First-principles data

1. O6Pb2SnTi in Pmm2, #25, +1% isotropic strain within the (010) plane: vdW-DF-cx directionally averaged hole effective mass (harmonic mean) 0.611 mₑ
2. GeSi11 in Pmm2, #25, under uniaxial strain of +2% in the [010] direction: LDA (remark: doubtful: the gap is so narrow that the bands may be inverted) directionally averaged hole effective mass (harmonic mean) 0.213 mₑ
3. HfO2 in Pca21, #29, +1.5% [100]/[010] shear strain: LAK directionally averaged hole effective mass (harmonic mean) 1.971 mₑ
4. Al2SeS in P-6m2, +1.5% biaxial strain in the (0001) plane: LDA directionally averaged hole effective mass (harmonic mean) 0.462 mₑ